First-principles data

## β-Ga2O3, Te substituting for O, on O bonded to 3 Ga at 1.91 Å on average, magnetization 0 μB per cell at charge +4 and 1 μB per cell at charge +3
DD-r2SCAN results
remark: the same atoms are lower as another defect; a lower electronic state was found; one charge is never the lowest (negative U); one vibration describes it poorly; an unsure charge correction; from an extrapolated curve; such barriers missed their lab check, and real ones can be far lower
classical electron trapping barrier from configuration-coordinate potential energy curves, defect charge +4 before capture: 0.15 eV
Marcus barrier height for electron trapping at the defect with charge +4: 0.07 eV

## (0001) face of beta-Si3N4 carrying 6.0 NH2 sites and 6.0 NH sites per nm², band of the symmetric N-H stretch of hydrogen-bonded NH2 bonded to Si (one mode per cell) at the reacting site after the step N-H* + MoF6 → N-MoF5* + HF, supercell cross-section 1.5 nm²
rev-vdW-DF2 results
remark: such values missed their lab check in r2SCAN+rVV10; the product may have lower forms
ω_harm: 3382 cm-1

## second intermediate in the aqueous cleavage of the B-N bond of B(OH)2-NHSiH3 (a cluster model of SiBN) by F⁻, 3 further explicit waters, etchant at 1 mol/L, associative path; at this point: adduct
B3LYP-D4/C-PCM results
boron–nitrogen separation along the bond to the leaving group: 1.640 Å
B–F bond distance (new bond): 1.435 Å
entering group–reaction centre–leaving group bond angle: 106 °

## bare Cu(111), ordered monolayer of the alcohol C8H18O (R-OH → RO* + ½ H2, R = octyl), 3.64 molecules per nm², 1 per cell
rev-vdW-DF2 results
number of gauche defects in the tails: 0 per cell
mean molecule–substrate bond count: 3 per molecule
average O–Cu bond length (molecule–surface): 2.04 Å